Computed values

r²SCAN gives an O atom (bonded to 1 In and 2 Zn; 2.84 Å from the defect) at an O vacancy holding one H (charge -1; as H on metal; the missing O was bonded to 1 Ga and 2 Zn; nearest metals Ga at 1.8 Å, Zn at 2.3 Å, Zn at 2.7 Å, In at 3.1 Å and Ga at 3.8 Å) in amorphous InGaZnO4 of low density (4.75 g/cm³) (remark: such values missed their lab check; a learned potential made the glass; metals trap two of the electrons, and in HSE06 such forms are almost never as stable as charge +1) a nuclear quadrupole coupling constant C_Q of ¹⁷O of 5.42 MHz and an asymmetry parameter of the nuclear quadrupole interaction of 0.36. r²SCAN on r²SCAN+rVV10 geometries gives a surface O atom (bonded to Si, and to Hf of the adsorbate; 0.4 Å below the adsorbate-free surface's top heavy atom) beside the adsorbed product of the step Hf-O-H* + Hf(NMe2)4 → Hf-O-Hf(NMe2)3* + HNMe2 (earlier: HfCl4 binds at O-H and loses Cl as HCl, then H2O replaces the grafted group's Cl with OH, releasing HCl (three times)) on α-cristobalite SiO2(101) with 4.9 Q³ silanols/nm² (θ = 0.61 nm⁻²) (remark: the product may have lower forms) a ground-state Bader charge of O of -1.47 e and a Bader atomic charge q(O) in the core-hole final state, hole charge counted of -0.83 e.